Crystal; Symmetry; System; Method; Remark; Surface energy [J/m2]
Cu2HgSnSe3S; Cm; (11-1) surface; r2SCAN meta-GGA; -; 0.39
CsSc3Th2Se6(0001) surface; #166; -; r2SCAN meta-GGA; -; 0.34
Be8Ge8BiP15(010) surface; #1; -; r2SCAN meta-GGA; may be polar; 0.99
Rb13K4CuC18O18N18(001) surface; #5; -; r2SCAN meta-GGA; -; 0.26
Cu2Ta4O11(100) surface; #15; -; r2SCAN+U; -; 1.05
L21 Ir2MnAl(100) surface; -; -; r2SCAN meta-GGA; -; 2.81
Al4Sb3As; P-43m; (310) surface; r2SCAN+rVV10; -; 0.91
Ba2PdH4(010) surface; #62; -; r2SCAN+rVV10; may be polar; 0.88
Cu6Ga2Al(30-32) surface; #189; -; DFT (PBEsol); -; 1.32
LuRhO3 perovskite(001) surface; -; -; r2SCAN meta-GGA; -; 1.89
VReSi4; C2/m; (110) surface; r2SCAN meta-GGA; -; 2.10
LiGdSn(11-20) surface; #186; -; r2SCAN meta-GGA; -; 1.05
Bi8PdO8Br12(112) surface; #12; -; r2SCAN+rVV10; may be polar; 0.42
Ni3Ga3Ge2(0001) surface; #166; treated as non-magnetic; r2SCAN meta-GGA; -; 1.15
KTlAl2As4S10; P1; (21-1) surface; r2SCAN meta-GGA; -; 0.36
Mg13Cd4Al12; I-43m; (110) surface; r2SCAN meta-GGA; -; 0.71
Nb3GaSi5(010) surface; #63; -; r2SCAN meta-GGA; -; 1.56
CuTaO3; R-3c; (10-10) surface; DFT (PBEsol); -; 0.62
Zr2Be2Cl; P63/mmc; (0001) surface, another cut; r2SCAN meta-GGA; -; 0.69
Ni5Pd; Cmmm; (001) surface; r2SCAN meta-GGA; -; 2.31
SnSi2N4(0001) surface; #148; -; r2SCAN meta-GGA; -; 2.22
Sr2Ge (distrontium germanide); #225; (111) surface plane; r2SCAN meta-GGA; -; 0.44
LiSr4AgAs2Te2; Pmmn; (140) surface; r2SCAN+rVV10; -; 0.77
SrIBr (strontium bromoiodide); #164; (0001) surface plane; r2SCAN+rVV10; -; 0.08